Calculated properties

stishovite (SiO2) (P42/mnm)
functional: non-SCC DFTB (tight binding)
relative total energy (Cmce phase taken as zero): 145.2 meV per atom

Ti3MoSi4 (Pm)
functional: PBE
heat of formation: -0.64 eV/atom

Ruddlesden-Popper Ba2O4Sn (I4/mmm), under biaxial strain of -1.5% in the (001) plane
functional: PET-OMat-S (machine-learned potential)
softest optical mode frequency at q = 0 (negative if unstable): 84.32 cm-1

CuGa2O4 (Fd-3m), at the lattice parameters of CuRh2O4
functional: PBEsol
total magnetic moment per atom: 0.14 μ_B/atom

GeSi2N4 (P21/m), -2.4% biaxial strain in the (001) plane
functional: PBEsol
remark: doubtful
E_strained − E_unstrained: 17.97 meV per atom

Al2CaHfO6 (P4/mmm)
functional: r2SCAN+rVV10
Debye temperature Θ_D from the average sound velocity: 757.4 K

GaSb
functional: PBE0
computed band gap: 1.77 eV
observed: band gap = 0.75 eV (zincblende, 300 K, direct)

AsBrW (P-6m2)
functional: rev-vdW-DF2
DOS near E_F (about ±0.2 eV): 0.739 states/eV per atom

NaMnBi (P4/nmm), -1.5% biaxial strain in the (110) plane
functional: r2SCAN
total magnetic moment per atom: 0.00 μ_B/atom

Pb3ZrTi2O9 (Pm), +0.75% biaxial strain in the (001) plane
functional: PBEsol
volume per atom: 13.3 Å^3/atom

GeNb2Si5V (I4mm), at a pressure of 3 GPa
functional: r2SCAN
computed band gap: 0.00 eV

Al2In2S3Se (Pm)
functional: PBEsol
computed minimum direct energy gap: 1.729 eV

Rb3Na2Br5 (I4/mmm), at 8 GPa
functional: r2SCAN0
computed band gap: 6.79 eV

AlGa2O6Sc (Cm), under biaxial strain of -1.5% in the (100) plane
functional: PBE
computed minimum direct energy gap: 2.886 eV

NaCl-type NTh
functional: MACE-MPA-0 (machine-learned potential)
G_Hill: 82.08 GPa
isotropic Young's modulus in the Voigt–Reuss–Hill (VRH) scheme: 212.1 GPa
C11: 292.2 GPa
C12: 109.1 GPa
C44: 76.30 GPa
ν_H: 0.292

BaO6SrTiZr (Pmm2), (001) plane strained biaxially by +4.5%, remaining dimensions unchanged
functional: PBEsol
directional harmonic mean hole mass ⟨1/m_h*⟩⁻¹: 1.817 m_e
E_strained − E_unstrained: 57.49 meV per atom
average in-plane normal stress (+ tensile, − compressive): 13.54 GPa